{"formula": "LuCo4In", "sg": "F-43m", "xc": "r2SCAN meta-GGA", "volume [Å³/atom]": 14.4}
{"formula": "Rb4HfSe4", "sg": "P42/nmc", "xc": "r2SCAN+rVV10", "shear modulus [GPa]": 6, "Young's modulus [GPa]": 17}
{"formula": "Ta2Ni7 (001) surface", "sg": "C2/m", "case": "spin-paired calculation", "xc": "r2SCAN meta-GGA", "surface energy [J/m2]": 2.75}
{"formula": "SmAuGe", "sg": "P63mc", "xc": "r2SCAN meta-GGA", "formation energy [eV/atom]": -0.94}
{"formula": "CaAsP2", "sg": "P-1", "xc": "HSE06 hybrid DFT", "formation energy [eV/atom]": -0.67}
{"formula": "CaY2Te4", "sg": "C2/m", "xc": "r2SCAN+rVV10", "volume [Å³/atom]": 34.4}
{"formula": "Ca2CdAs2", "sg": "Cmc21", "case": "neutral vacancy on the Cd sublattice", "xc": "r2SCAN meta-GGA", "change of the net moment by a vacancy [μB]": 0.00}
{"formula": "LiPtGa2", "sg": "Fm-3m", "xc": "r2SCAN meta-GGA", "remark": "−1.30 eV on another face", "adsorption energy of S by r2SCAN [eV]": -1.994}
{"formula": "Mg3InGaO6", "sg": "R3m", "xc": "r2SCAN meta-GGA", "shear modulus [GPa]": 59, "Young's modulus [GPa]": 156}
{"formula": "VCuAl2", "sg": "P4/mmm", "xc": "r2SCAN meta-GGA", "shear modulus [GPa]": 75, "Young's modulus [GPa]": 191}
{"formula": "FeNb3Se6", "sg": "P6322", "xc": "r2SCAN meta-GGA", "density [g/cm³]": 6.59, "energy above competing phases [meV/atom]": 5, "cohesive energy [eV/atom]": 4.84, "states at Fermi level [per eV per atom]": 0.49}
{"formula": "CuZn2(BC4N4)3(CN)4", "sg": "Cm", "case": "spin-paired calculation", "xc": "r2SCAN+rVV10", "volume [Å³/atom]": 15.1}